Computed values

We ran r2SCAN+rVV10 on the (100) Rh₂AlS₄ surface [C2/m, no. 12] and found that its surface energy is 0.8 J/m².
We ran G0W0 from r2SCAN (with r2SCAN's spin-orbit coupling added) on Ag₇HgAsO₈STe₂ [P2₁, no. 4] and found that its minimum vertical band gap from one-shot GW with spin-orbit coupling is 1.18 eV and its calculated difference between the direct and fundamental band gaps (G0W0+SOC) is 0.08 eV.
We ran r2SCAN+U on CrCaSrF₇ [Pnma, no. 62] and found that its rigidity modulus is 28 GPa and its modulus of elasticity is 73 GPa.
When the (101) surface of WMoPt4 [Pmmm] is calculated with r2SCAN meta-GGA, the electron work function is 5.3 eV.
We ran the study of a defect (r2SCAN, against HSE06's band edges) on the N(O) defect in Al₄Ga₂AuCu₅O₁₂ [P2/m, no. 10] and found that its defect formation enthalpy at mid-gap EF under the growth conditions most favourable to the defect is 2.76 eV.
When Cs₁₆Li₁₆Co₇O₃₂C [P1, no. 1] is calculated with r2SCAN+U, the calculated energy gap is 1.4 eV.
When Mo₂₆Sc [Im3̄m, no. 229] is calculated with r2SCAN meta-GGA, the enthalpy of formation is 0.0 eV/atom.
When Al₄Ca₇Ge₆ [Cmmm, no. 65] (element: H) is calculated with r2SCAN meta-GGA, the average binding energy Eb of H inserted into the lattice voids is 0.60 eV, the volume expansion upon H insertion is 0.4 % and the number of H atoms inserted per formula unit is 2.
We ran DFT (PBEsol) on the (100) V₅Se₈ surface [P1̄, no. 2] and found that its surface energy is 0.4 J/m².
We ran DFT (PBEsol) on the (100) surface of Pt3BiSb2 [Cmcm] and found that its electron work function is 4.5 eV.
When Sn₃Nb₂C [P3̄m1, no. 164] is calculated with r2SCAN+rVV10, the cell volume per atom is 20 Å³/atom.
We ran r2SCAN+rVV10 on the (001) Bi₂Mn₂Ba surface [I4/mmm, no. 139] (remark: may be polar) and found that its surface energy is 1.0 J/m².